DFT results

clean (0001) surface of the α polymorph of Al2O3, reaction BCl3 → BCl2* + Cl* (dissociative adsorption), lateral cell area of 1.37 nm² by r2SCAN+rVV10 (remark: this method missed its lab check on barriers) -> barrier height referenced to the adsorbed state 0.07 eV, ETS relative to separated reactants -2.01 eV
bare AlN (11-20) surface, reaction C3H8(g) → CH(CH3)2* + H* (dissociative adsorption; CH(CH3)2 goes to the Al atom and H to the N atom) at two bonded surface atoms (bare Al and bare N), lateral cell size 1.07 nm² by rev-vdW-DF2//r2SCAN+rVV10 (remark: r2SCAN+rVV10 missed its lab check on barriers) -> E_act (adsorbed reactants → TS) 1.44 eV, TS energy relative to isolated reactants 0.94 eV, activation energy of the backward reaction 1.49 eV, overall energy barrier (largest rise from any state to a subsequent one) 1.44 eV
unpassivated GaAs(110) surface, etch step *Ga + *AsH2 + HCl(g) → *Ga-Cl + AsH3(g) (HCl turning AsH2 into AsH3; once the site has reacted with 2 HCl), 1.35 nm² slab model by RPBE//r2SCAN+rVV10 (remark: not checked against measurements; a lower path may exist) -> E_act (adsorbed reactants → TS) 0.70 eV, TS energy relative to isolated reactants 0.67 eV, activation energy of the reverse reaction starting from the adsorbed products 0.42 eV
ZrSiO4 with an amorphous structure, reaction Si-O + H2 → Si-H + H-O of one molecule with one Si-O bond, for a representative 1.65 Å bond between the Si under attack (bound to 4 O) and the leaving-group O (bound to 1 Si and 2 Zr, at 98° and 139° to the bond) by PBE0-D3(BJ) on r2SCAN+rVV10 geometries (remark: barely checked against measurements; a learned potential made the glass; probably about 0.2 eV too low, to judge by coupled cluster on molecules; the search is unsure in glasses with a metal; includes the molecule's move from another atom, where it may react more easily; the attacked bond doesn't fully break) -> Ea (from the molecule's lowest state next to the bond) 2.42 eV
α-cristobalite SiO2(101) with a single-silanol density of 4.9 nm⁻², reaction O-Si(OEt)3* + O → O-Si(OEt)2(OCHMe)* + OH (hydrogen abstraction by a radical; following O-H* + Si(OEt)4 → O-Si(OEt)3* + EtOH; the grafted Si is bonded to one O of the surface), lateral cell size 1.63 nm² by r2SCAN+rVV10 (remark: not checked against measurements; no saddle was found) -> ETS − EIS (activation barrier from the start of the path) 0.00 eV, largest energy rise from any state to any later state along the reaction coordinate, including product desorption 0.20 eV
Si(100)-(2×1), with one Cl on each dimer atom, etch step (*Si)2(*SiCl)SnCl + Cl2(g) → (*Si)2SnCl2 + *SiCl2 (Cl2 breaking the Sn-Si dimer bond; Sn in place of the reacting Si atom), 1.18 nm² cell by rev-vdW-DF2//r2SCAN+rVV10 (remark: r2SCAN+rVV10 missed its lab check on barriers; a lower path may exist; a spin crossing wasn't calculated; a state is metallic, and so sensitive to the k-mesh; its electronic state is in doubt) -> E_act (adsorbed reactants → TS) 0.86 eV, TS energy relative to isolated reactants 0.61 eV, overall energy barrier (largest rise from any state to a later one) 0.86 eV
otherwise adsorbate-free InSb(110) surface, reaction H* + H* → H2(g) (recombinative desorption) at two top atoms that face each other across a trough (In-H and Sb-H), lateral cell area of 1.80 nm² by HSE06-D3(BJ)//r2SCAN+rVV10 (remark: r2SCAN+rVV10 missed its lab check on barriers) -> activation barrier 0.68 eV, reverse reaction barrier relative to the adsorbed product state 1.37 eV
clean In-adatom InN(0001)-(2×2) surface, reaction N2H4(g) → N2H3* + H* (dissociative adsorption; N2H3 goes to the In rest atom and H to the In adatom) at an adatom and the nearest rest atom (bare In and bare In), lateral cell area of 1.30 nm² by RPBE//r2SCAN+rVV10 (remark: r2SCAN+rVV10 missed its lab check on barriers; a structure isn't fully relaxed; its electronic state is in doubt; the surface has already gained unpaired spins) -> barrier height referenced to the adsorbed state 1.37 eV
β-Si3N4(0001) with mixed NH2 (6.0 per nm²) and NH (6.0 per nm²) termination, reaction N-AlCl2* + NH3 + NH3 → N-AlCl(NH2)* + NH3·HCl (co-reactant's ligand exchange; following N-H* + AlCl3 → N-AlCl2* + HCl; the grafted Al is bonded to one N and two NH2 of the surface), lateral cell area of 1.50 nm² by rev-vdW-DF2//r2SCAN+rVV10 (remark: r2SCAN+rVV10 missed its lab check on barriers; other bonds change too; the saddle covers only part of the step) -> barrier height with respect to an intermediate 0.51 eV, ETS relative to separated reactants -0.35 eV, reverse barrier from an intermediate 0.66 eV
a-Si2N2O (1.7 NH2 nm⁻², 3.4 OH nm⁻², 3.4 NH nm⁻²), etch step (*N)(*O)2Si(NH2) + HF(g) → (*O)2SiF(NH2) + *NH (HF breaking the Si-N back bond), site: Si, initial bonds: O 1.63 Å, O 1.64 Å, N 1.71 Å, N 1.72 Å, bond broken: 1.72 Å, cell area: 1.18 nm² by r2SCAN+rVV10 (remark: this method missed its lab check on barriers; a lower path may exist; its edge-sharing tetrahedra may be unusually reactive; one patch of a glass that a learned potential made; one site of one small amorphous model; the surface is metastable, as it has a lower form) -> E_act (adsorbed reactants → TS) 1.39 eV, TS energy relative to isolated reactants 0.40 eV, reverse activation barrier 1.02 eV
otherwise adsorbate-free InAs(110) surface, reaction AsH3(g) + CH3* → AsH2* + CH4(g) (exchange with a surface group; the molecule's H atom bonds to the surface group's C atom, and the rest of the molecule stays on the surface) at a surface In atom, H bonded to a neighbouring As, A = 1.57 nm² per cell by rev-vdW-DF2//r2SCAN+rVV10 (remark: not checked against measurements) -> barrier height referenced to the adsorbed state 0.89 eV, ETS relative to separated reactants 0.40 eV, reverse reaction barrier relative to the adsorbed product state 1.69 eV
Ge(111), with one H on each top Ge atom, etch step (*Ge)GeF3 → *GeF + GeF2(g) (GeF2 leaving), 1.25 nm² cell by HSE06-D3(BJ)//r2SCAN+rVV10 with a ωB97M-V cluster correction (remark: r2SCAN+rVV10 missed its lab check on barriers) -> energy barrier 1.15 eV, overall activation barrier including desorption (largest uphill energy difference from any state to a later one) 1.15 eV
2×1-reconstructed Ge(001), otherwise H-terminated, reaction Br* + H* → HBr(g) (recombinative desorption) at neighbouring atoms of two dimers in one row (Ge-Br and Sn-H), lateral cell area of 2.56 nm² by rev-vdW-DF2//r2SCAN+rVV10 (remark: r2SCAN+rVV10 missed its lab check on barriers; the saddle may be that of another motion) -> activation barrier 1.38 eV, reverse reaction barrier relative to the adsorbed product state 0.02 eV, overall barrier height, largest energy difference between any state and a later, higher one, counting desorption 1.70 eV
HfSiO4 with an amorphous structure, reaction Si-O + NH3 → Si-NH2 + H-O of one molecule with one Si-O bond, site selected as typical, Si–O distance 1.62 Å, first shell of 4 O for the attacked Si and 2 Si for the leaving O, Si–O–Si = 133° by PBE0-D3(BJ) on r2SCAN+rVV10 geometries (remark: barely checked against measurements; a learned potential made the glass; other bonds change too; probably about 0.2 eV too low, to judge by coupled cluster on molecules; the search is unsure in glasses with a metal; includes the molecule's move from another atom, where it may react more easily; a higher saddle may lie on the way; the search may have missed a lower form) -> Ea (from the molecule's lowest state next to the bond) 1.45 eV
H-covered GaN(0001)-2×2 with N adatoms, reaction Ga(CH3)3(g) + H* → Ga(CH3)2* + CH4(g) (exchange with a surface group; the molecule's C atom bonds to the surface group's H atom, and the rest of the molecule stays on the surface) at a surface N adatom, 1.05 nm² cell by RPBE//r2SCAN+rVV10 (remark: not checked against measurements; a lower path may exist) -> barrier height referenced to the adsorbed state 0.96 eV, overall barrier height, largest energy difference between any state and a later, higher one, counting desorption 1.45 eV
bare Co(0001), reaction WF4* → WF3* + F* (further dissociation; following WF6 → WF5* + F* and then WF5* → WF4* + F*; the grafted W is bonded to five Co of the surface), 0.84 nm² cell by RPBE//r2SCAN+rVV10 (remark: not checked against measurements; a higher saddle may lie on the way) -> activation barrier 1.06 eV, barrier for the reverse reaction 0.11 eV